With TASK, we obtain for an extra oxygen atom in an interstitial position near the boundary between HfO$_{2}$ (amorphous) and MoS$_{2}$ (monolayer) (0.2 Å into the monolayer MoS2 from interface 2, bonded to 1 Hf + 1 S at charge 0, bonded to 1 H + 2 Hf at charge -2) (remark: one site in one model; shallow levels aren't counted) an energetically favored charge state across the whole bandgap of monolayer (ML) MoS$_{2}$ of 0.00 e.